Simulation summary

## Na2S (Pnma), (001) surface, 12.5 Å film
HSE06@PBE results
conduction band minimum below the vacuum level: 1.77 eV

## Hf2Ti3N5 (Immm), (001) surface, 7.6 Å film
PET-OMAD-S (machine-learned potential) results
surface energy per unit area: 2.80 J/m²

## AlGa3N2P2 (#156)
GGA-PBEsol results
E_form: -0.31 eV atom⁻¹

## Cd2SeTe (11-20) surface (#156), slab thickness = 6.7 Å
GGA-PBEsol results
ionization potential (IP): 5.62 eV

## In2Ga2AsP3 (#160)
PBE+D3(BJ) results
calculated electronic gap between occupied and empty levels: 0.061 eV

## HgZnSe2 (11-20) surface (#156), slab thickness = 8.3 Å
GGA-PBEsol results
ionization potential (IP): 5.64 eV

## TaHfSe4 (#10), sheet, 2-layer-thick film
PBE+D3(BJ) results
energy of cleavage: 0.55 J/m²

## HfGe2SiO8 (#3), neutral germanium-site vacancy (V_Ge) (site 1 of 2), periodic cell with 24 atoms
RPBE results
total spin magnetic moment of the cell: 4 Bohr magnetons
largest local magnetic moment (spin contribution): 0.625 Bohr magnetons

## Ba2TiSnO6 (#123)
MACE-MPA-0 (machine-learned potential) results
average volume per atom: 13.8 Å³/atom

## fluorite-type PtSn2
GGA-PBE results
E_form: -0.44 eV atom⁻¹

## TaW3S7Se (#156), neutral sulfur-site vacancy (V_S) (site 2 of 7), periodic cell with 36 atoms
PBE+D3(BJ) results
electronic DOS in a window of about ±0.4 eV centered on the Fermi energy: 0.199 states/eV per atom

## melonite (NiTe2), (11-20) face, slab thickness = 7.7 Å
GGA-PBE results
electronic DOS in a window of about ±0.2 eV centered on the Fermi energy: 0.633 states/eV per atom

## TaVMo8Ge3Si3 (#5)
r²SCAN results
V–neighbour distance averaged over the 6 closest atoms: 2.534 Å
Ta–neighbour distance averaged over the 6 closest atoms: 2.579 Å

## Sn2GeSi3N8 (Pm)
PET-OMAD-S (machine-learned potential) results
E_form: -0.53 eV atom⁻¹

## hexagonal WO3 (#191)
GGA-PBEsol results
E_form: -2.16 eV atom⁻¹
expt.: WO3 (monoclinic, P21/c): formation enthalpy -842.7 kJ/mol (298 K)

## antifluorite K2Te
HSE results
calculated widest band gap in the vicinity of the Fermi level: 2.955 eV
calculated electronic gap between occupied and empty levels: 2.955 eV